Computed values

Sn_Ti in a-Ti42C17N41, unweighted average over sites
functional: RPBE on r²SCAN geometries
remark: not checked against measurements; a learned potential made the glass; some hops end in hardly any well; sites were chosen for an easy hop of the host's atom
barrier to jump into a neighbouring Ti vacancy: 0.71 eV